DFT results

crystal	symmetry	functional	calculated band-gap energy [eV]
tetragonal InHF₂	P4/mmm	HSE06@PBE	2.3
tetragonal FeF₂	P4₂/mnm	PBE	0.6